First-principles data

Calculations on Sc₃Si₂N₃O₄ (I4̄m2) with TPSS yield a theoretical smallest direct gap of 2.280 eV.
Calculations on GaSc₄YN₆ (Cm) with AM05 yield a mean electron effective mass of 0.24 m_e.
With PBEsol, we obtain for Ni₂PtIrSi₄ (Pm) (-1.2% biaxial strain in the (100) plane) a lattice constant a of 5.295 Å, a lattice constant b of 3.407 Å, a lattice constant c of 5.811 Å, a density of 9.773 g/cm³, a mean distance to the nearest neighbour of 2.324 Å and a shortest distance from Ni to its first shell of neighbours of 2.269 Å.
With PET-MAD-S 1.6 (machine-learned potential), we obtain for Hf2Ti2CN3 (Cm) a shear modulus (Hill average) of 159.0 GPa, a Young's modulus (Hill average) of 389.6 GPa, a Poisson's ratio (Hill average) of 0.225, a longitudinal speed of sound in a polycrystal of 6.788 km/s, a transverse speed of sound in a polycrystal of 4.044 km/s and an elastic Debye temperature of 602.7 K.